## wurtzite AlN, Pt replacing Al, charge +1, spin 1, about C3v symmetry, nucleus: N with 4 Al at 1.87 to 1.90 Å, 4.79 Å from the atom with the most spin, mean of 6 alike
r2SCAN on HSE06 geometries results
¹⁴N nuclear quadrupole coupling constant: -0.11 MHz
local spin population from Voronoi analysis: 0.019 electrons